Calculated properties

Crystal & System & Functional & Remark & Result \\
\hline
InGaZnO$_4$ in the amorphous phase & 96 O atoms, melt-quench model no. 6, without defects & LAK on r²SCAN geometries & such values missed their lab check; a learned potential made the glass & average absolute nuclear quadrupole coupling constant C_Q of ¹⁷O across all sites 3.08 MHz; average absolute ¹⁷O NQCC (C_Q) across the 34 sites bonded to 3 metal cations 4.32 MHz; average absolute ¹⁷O NQCC (C_Q) across the 59 sites bonded to 4 metal cations 2.44 MHz; average absolute ¹⁷O NQCC (C_Q) across the 3 sites bonded to 5 metal cations 1.68 MHz \\
a-In–Ga–Zn–O with cation ratio In:Ga:Zn = 2:1:1 & 99 O atoms, melt-quench model no. 5, without defects & LAK on r²SCAN geometries & such values missed their lab check; a learned potential made the glass & average absolute nuclear quadrupole coupling constant C_Q of ¹⁷O across all sites 3.53 MHz; average absolute ¹⁷O NQCC (C_Q) across the 56 sites bonded to 3 metal cations 4.43 MHz; average absolute ¹⁷O NQCC (C_Q) across the 42 sites bonded to 4 metal cations 2.28 MHz \\
a-In–Ga–Zn–O with cation ratio In:Ga:Zn = 5:1:3 & 96 O atoms, melt-quench model no. 4, without defects & DFT (r2SCAN) & such values missed their lab check; a learned potential made the glass & average absolute nuclear quadrupole coupling constant C_Q of ¹⁷O across all sites 3.09 MHz; average absolute ¹⁷O NQCC (C_Q) across the 28 sites bonded to 3 metal cations 4.85 MHz; average absolute ¹⁷O NQCC (C_Q) across the 68 sites bonded to 4 metal cations 2.36 MHz \\
a-In–Ga–Zn–O with cation ratio In:Ga:Zn = 2:2:1 & 98 O atoms, melt-quench model no. 6, without defects & r²SCAN with semicore states & such values missed their lab check; a learned potential made the glass & average absolute nuclear quadrupole coupling constant C_Q of ¹⁷O across all sites 4.12 MHz; average absolute ¹⁷O NQCC (C_Q) across the 60 sites bonded to 3 metal cations 4.73 MHz; average absolute ¹⁷O NQCC (C_Q) across the 38 sites bonded to 4 metal cations 3.16 MHz \\
amorphous In-Ga-Zn oxide (In:Ga:Zn = 3:1:2) & 96 O atoms, defect-free, quenched sample 6 & r²SCAN with semicore states & such values missed their lab check; a learned potential made the glass & average absolute nuclear quadrupole coupling constant C_Q of ¹⁷O across all sites 2.95 MHz; average absolute ¹⁷O NQCC (C_Q) across the 27 sites bonded to 3 metal cations 4.39 MHz; average absolute ¹⁷O NQCC (C_Q) across the 67 sites bonded to 4 metal cations 2.39 MHz \\
a-In-Zn-O (cation ratio In:Zn = 1:1) & 90 O atoms, melt-quench model no. 1, without defects & HSE06 on r²SCAN geometries & such values missed their lab check; a learned potential made the glass & average absolute nuclear quadrupole coupling constant C_Q of ¹⁷O across all sites 2.71 MHz; average absolute ¹⁷O NQCC (C_Q) across the 18 sites bonded to 3 metal cations 4.53 MHz; average absolute ¹⁷O NQCC (C_Q) across the 71 sites bonded to 4 metal cations 2.27 MHz \\